Simulation summary

An O atom (bonded to 3 In and 1 Ga at 1.87 to 2.60 Å) in In-Ga-O in the amorphous phase (In:Ga at. ratio 1:1) (no defects, quench #8) was studied in LAK on r2SCAN geometries (remark: such values missed their lab check; a learned potential made the glass), where its oxygen-17 quadrupolar coupling C_Q equals 3.31 MHz.
Within rev-vdW-DF2, outward Cl diffusion at the Ni-terminated (100) surface of δ-Ni2Si (axes b < a < c, 1.9 Cl atoms/nm², from its most stable site 2.15 to 4.3 Å deep to that on the surface) (remark: not checked against measurements; a whole plane shifted sideways, so it may depend on the slab's size; metastable, as a structure with a displaced host atom lies over 1 eV lower; the saddle leads to a state with a displaced host atom; not the effective barrier, as the route passes a lower minimum that would trap the atom) is found to have an energy of the saddle point relative to the starting site, without zero-point energy of 0.01 eV.
Within harmonic transition-state theory on rev-vdW-DF2, the reaction Cu(hfac)(cod)* + O* → Cu(cod)* + CF3C(O)2CHC(CF3)O* on Cu(111) (cod: 1,5-cyclooctadiene, hfac: hexafluoroacetylacetonate) (remark: this method missed its lab check on barriers; the saddle is only one stage's, and another may be higher; DFT didn't follow the whole path) is found to have a log₁₀(k_−1/s⁻¹), reverse step, per site with θ = 1 for each reacting adsorbate, T = 300 °C of 11.9.
Within r2SCAN+rVV10, a neutral O atom on Sb's site in bare GaSb(110) (1.58 nm² supercell) (remark: includes a rearrangement of the surface; the dopant has lost some of that site's bonds) is found to have a Bader charge of O in the first subsurface layer of -1.30 e, a q(O) from Bader partitioning, layer 3 of -1.29 e, a Bader charge of the O atom in the fourth atomic layer of -1.29 e and a Bader atomic charge of O in layer 6 of -1.29 e.
Within r2SCAN, Ge on Si's site near the interface of SiO2 on Si0.5Ge0.5(001) strained to Si (2.2 Å into the amorphous SiO2 from interface 1, at a site bonded to 4 O, Fermi level at the VBM of Si0.5Ge0.5, against Ge and Si) (remark: one site in one model; not checked against measurements) is found to have a ΔHf (q = 0) of 3.76 eV.
Within RPBE//r2SCAN+rVV10, a rearranged form of bare β-Si3N4(0001), after adsorbing 2.7 Cl per nm² (1.50 nm² cell) (remark: a rebuilt layer, which a real surface needn't reach) is found to have a change in vacuum level on surface modification, aligned to the potential in the slab interior of 0.24 eV.
The reaction O-GaCl2* + H2O → O-GaCl(OH)* + HCl (co-reactant's ligand exchange; following O-H* + GaCl3 → O-GaCl2* + HCl; the grafted Ga is bonded to one O and one OH of the surface) on hydroxylated bixbyite In2O3(111) surface with a bridging OH density of 3.4 nm⁻² (1.78 nm² supercell) was studied in transition-state theory on ωB97M-V//r2SCAN+rVV10 (remark: r2SCAN+rVV10 missed its lab check on barriers; a lower path may exist; the barrier may be largely the molecule's release from another site; the products lie above the transition state), where its log10(rate/s⁻¹) per free site from the gas at 1 Torr, 200 °C equals -0.5, its log10(rate/s⁻¹) per free site from the gas at 1 Torr, 300 °C equals 0.2, its log10(rate/s⁻¹) per free site from the gas at 1 Torr, 400 °C equals 0.7, its common logarithm of the rate constant in s⁻¹ for the adsorbed reactant to cross the barrier at 100 °C equals -4.1, its common logarithm of the rate constant in s⁻¹ for the adsorbed reactant to cross the barrier at 200 °C equals -0.2 and its common logarithm of the rate constant in s⁻¹ for the adsorbed reactant to cross the barrier at 300 °C equals 2.3.
Co/Si-terminated CoSi(100) with one Co atom 0.9 Å below the surface replaced by Pd was studied in rev-vdW-DF2 (remark: this method missed its lab check on pure metals; the clean slab may be magnetic), where its Pd-for-Co substitutional energy E_subst (reference states: pure solid Pd, pure ferromagnetic solid Co) equals 0.09 eV.
Mn_i in luzonite Ga0.75Al0.25As [P-43m, no. 215] (chemically ordered alloy) was studied in r2SCAN with HSE06 band edges (remark: a lower state may be missing), where its highest stable charge state equals 2 e and its lowest stable defect charge state equals 0.00 e.
the AlH(CH3)2* → AlH(CH3)* + CH3* step on Al-terminated RuAl(100) already holding 6.5 CH3* per nm² (supercell area of 1.07 nm²) was studied in harmonic transition-state theory on RPBE//rev-vdW-DF2 (remark: the layer rearranges into a higher form than its reference, and a lower one may exist; the reactant is unbound in this method, so this means little), where its log10 k_fwd (s⁻¹) at 200 °C equals 2.6, its log10 k_fwd (s⁻¹) at 300 °C equals 4.5 and its log10 k_fwd (s⁻¹) at 400 °C equals 5.8.
the P-4m2 phase of InAlP2 with zinc substituted for 6.25% of its indium atoms (6.8×10²⁰ dopants per cm³) (ordered alloy, periodically repeated neutral dopants, lattice constants fixed at the undoped r2SCAN values, no SOC) was studied in LAK on r2SCAN geometries (remark: not checked against measurements), where its doping-induced valence band edge shift (aligned at the host cores) equals 0.079 eV, its fraction of spectral weight preserved at the valence band edge equals 97 %, its percentage contribution of zinc to the valence band maximum (VBM) equals 2.6 %, its CBM energy of the doped crystal relative to the pristine CBM, after alignment at the host cores equals 0.066 eV, its remaining spectral weight at the bottom of the conduction band equals 100 % and its zinc character of the conduction band edge equals 1.1 %.
O vacancy with 2 added H atoms near the amorphous SiO2/amorphous InGaZnO4 interface (at a depth of 2.2 Å in amorphous InGaZnO4 from interface 2) was studied in HSE06 (remark: one site in one model; the defect moves or rebonds away from this site; an unsure charge correction; a lower structure may be missing; the passivant doesn't stay bonded at the defect; a nearby site is lower; a lower state of another sort isn't counted; includes a wider rearrangement of the stack; not checked against measurements), where its passivation reaction energy referenced to H2 molecules, with the Fermi level at mid-gap of amorphous InGaZnO4 (negative = exothermic) equals -3.49 eV.
Within r2SCAN on HSE06 geometries, Ge on Y's site next to Si on Y's site in cubic Y2O3 [Ia-3] (charge +1, spin 1/2, on the Y site with 6 O at a mean 2.28 Å and the Y site with 6 O at a mean 2.28 Å, about C1 symmetry, nucleus: O with 1 Ge at 1.85 Å and 3 Y at 2.36 to 2.48 Å, 1.85 Å from the atom with the most spin) (remark: this charge is never the stable one) is found to have a ¹⁷O quadrupolar coupling constant CQ of -4.87 MHz and a Voronoi spin population of the atom of 0.055 electrons.
Within PBEsol on HSE06 geometries, the N_O–N_O center in zircon-type ZrSiO4 (charge -1, spin 1/2, about C1 symmetry, nucleus: Zr with 2 N at 2.04 to 2.26 Å and 6 O at 2.17 to 2.38 Å, 2.26 Å from the atom with the most spin) (remark: this charge is never the stable one; the isotropic part is numerically unsure by about 3 MHz; the isotropic part lacks core polarization) is found to have a ⁹¹Zr Fermi contact term A_iso of 8.05 MHz.
Within CCSD(T)//ωB97X-D3(BJ), the gas-phase dissociative electron attachment e⁻ + MoCpH(CO) → MoCp(CO)⁻ + H (remark: not checked against measurements; some of this molecule's thresholds have a large triples correction; a ground state's spin is unsure) is found to have a thermodynamic threshold energy at 0 K of 1.98 eV.
Within HSE06 ΔSCF on r2SCAN+rVV10 geometries, an S atom (in F3S; bonded to 3 F, and to O of the surface) of reacted SF4 (split into F3S (on O and Zr) and F (on Zr)) on bare monoclinic ZrO2(-111) (coverage 0.75 per nm²) (remark: its lab check passed, but had no case like this; other products may be lower; less sure, as electrons probably drifted into a level that the hole pulls down) is found to have a S 2p3/2 core ionization energy (relative to the vacuum level of the surface with no adsorbate, calibrated using one experimental peak) of 174.96 eV.
Within ωB97X-D3(BJ), the gas-phase ligand exchange RuH2Cl2 + AlH3 → RuH3Cl + AlH2Cl (remark: a species has a lower, rearranged form; a species is a high-lying singlet, not what would really form) is found to have an entropy of reaction at 298 K and 1 bar of 8.4 J/(mol K) and a zero-point vibrational energy contribution to the heat of reaction of 6.0 kJ/mol.
Within PBEsol on HSE06 geometries, an O vacancy with 2 N in place of 2 O beside it (charge +3; spin moment 1 μB; 0.5 Å into the amorphous Al2O3 from the interface; nearest its centre are N at 0.7 Å, N at 1.1 Å and Al at 2.0 Å) in a stack of amorphous Al2O3 on amorphous InGaZnO4 (remark: atoms' shifts narrowly missed their lab check; one small model of the interface; includes a wider rearrangement of the stack; an unsure alignment; atoms move off their sites) is found to have a defect-induced initial-state ΔEB(Al 2p) for one atom at a distance of 2.0 Å from the defect center of 0.74 eV, a defect-induced initial-state ΔEB(In 3d) for one atom at a distance of 2.3 Å from the defect center of 0.39 eV, a defect-induced initial-state ΔEB(O 1s) for one atom at a distance of 2.5 Å from the defect center of 0.78 eV, a defect-induced initial-state ΔEB(Zn 2p) for one atom at a distance of 2.5 Å from the defect center of 0.59 eV, a defect-induced initial-state ΔEB(Al 2p) for one atom at a distance of 2.7 Å from the defect center of 0.21 eV and a defect-induced initial-state ΔEB(O 1s) for one atom at a distance of 2.8 Å from the defect center of 1.37 eV.
Within LAK on r2SCAN geometries, a Zn atom (with a share of the trapped electrons; neighbours O at 2.10, 2.12 and 2.14 Å; nearest metal Ga at 2.43 Å; 4.0 Å from the defect) at interstitial H (charge -1; as a hydroxyl; nearest metals Ga at 2.4 Å, Zn at 2.7 Å, Ga at 2.8 Å, Ga at 3.0 Å and Ga at 3.0 Å) in Ga-Zn-O in the amorphous phase (Ga:Zn at. ratio 2:1) (remark: such values missed their lab check; a learned potential made the glass; metals trap two of the electrons) is found to have a nuclear quadrupole coupling constant C_Q of ⁶⁷Zn of -18.9 MHz and an EFG asymmetry parameter η of 0.83.
a regular Si-Si bond near the SiO2/Si0.75Ge0.25(001) interface with Si0.75Ge0.25 strained to Si (1.5 Å into the Si0.75Ge0.25 from interface 1, total charge 0, reaction: Si-Si + H2O → Si-OH + H-Si) was studied in r2SCAN+rVV10 (remark: one path at one site in one model; not checked against measurements), where its energy of the reaction-path starting point relative to the neutral site and H2O at infinite separation equals -0.41 eV and its FS energy referenced to the separated reactants, neutral site and gas-phase H2O equals -0.45 eV.
Within r2SCAN, an O atom (bonded to 3 In and 1 Ga; 3.25 Å from the defect) at an O vacancy (charge +2; the missing O was bonded to 2 In and 1 Ga; nearest metals Ga at 1.3 Å, In at 2.4 Å, In at 2.5 Å, Zn at 2.9 Å and In at 3.3 Å) in amorphous In-Ga-Zn-O (In:Ga:Zn = 10:1:1) (remark: not checked against measurements; a learned potential made the glass; includes a lasting rearrangement of the glass; without the cell's charged background, about 0.2 eV higher per unit of positive charge; with the core hole its sign may differ) is found to have a ΔEB(O 1s, initial state) with respect to the pristine-film O average of -0.29 eV and an initial-state ΔBE(O 1s) vs. the same atom without the defect of -0.47 eV.
Within rev-vdW-DF2, Al(EtCp)Cl adsorbed on Al-terminated NiAl(100) (remark: this method missed its lab check; an adsorbate's ring lies on the surface, and has nearly left its metal; some starts fell apart, so it may be short-lived) is found to have a formation energy relative to Al(s), CH4(g), HCl(g) and H2(g) of 3.29 eV.
An O atom (bonded to 2 In and 2 Zn; 3.32 Å from the defect) at an O vacancy with one H 2.4 Å away (charge -1; as H on metal; the missing O was bonded to 2 In, 1 Ga and 1 Zn; the metals nearest to the vacant site are In at 1.5 Å, In at 1.8 Å, Zn at 2.6 Å, Ga at 2.9 Å and Zn at 3.7 Å) in amorphous In-Ga-Zn-O (In:Ga:Zn = 5:1:3) was studied in LAK on r2SCAN geometries (remark: such values missed their lab check; a learned potential made the glass; it may ionize in a larger cell; metals trap two of the electrons, and in HSE06 such forms are almost never as stable as charge +1), where its oxygen-17 quadrupolar coupling C_Q equals -2.13 MHz.
Within r2SCAN-D4/SMD//B3LYP-D4, the splitting of the Si–Si bond of the SiGe model cluster Si(OH)3-Si(GeH3)3 on reaction with the F⁻ anion under aqueous conditions (associative attack at 1 molar etchant, with 3 more water molecules included explicitly) (remark: this method missed its lab check) is found to have a Gibbs free energy barrier at 25 °C (largest rise from the reactants or any preceding minimum) of 38.7 kJ/mol and a log10(k_Eyring/s⁻¹) per bond at 25 °C with 1 mol/L etchant of 6.0.